Calculated properties

| Crystal | Space group | Theory | Result |
|---|---|---|---|
| ScPt5Ge | I4/mmm | r2SCAN | density 16.08 g/cm³; energy above competing phases 38 meV/atom; cohesive energy 6.01 eV/atom; states at Fermi level 0.51 per eV per atom |
| CdZn3O4 | R3m | r2SCAN+rVV10 | density 6.08 g/cm³; energy above competing phases 44 meV/atom; cohesive energy 3.73 eV/atom |
| TlPbIn9Hf3B14O42 | R3 | r2SCAN | density 5.90 g/cm³; energy above competing phases 22 meV/atom; cohesive energy 6.06 eV/atom |
| LiNb4O8 | P-1 | r2SCAN | density 5.81 g/cm³; cohesive energy 6.49 eV/atom; states at Fermi level 0.157 per eV per atom |
| OsRu3P4 | Pm | r2SCAN | density 9.45 g/cm³; energy above competing phases 48 meV/atom; cohesive energy 5.61 eV/atom; states at Fermi level 0.16 per eV per atom |
| Hg8ZnTe9 | C2 | r2SCAN+rVV10 | density 8.53 g/cm³; cohesive energy 1.83 eV/atom |
| ordered Ga0.75Al0.25N | Pmn21 | r2SCAN | density 5.45 g/cm³; cohesive energy 4.80 eV/atom |
| MoCuO4-III | - | r2SCAN | density 5.56 g/cm³; energy above competing phases -7 meV/atom; cohesive energy 5.13 eV/atom |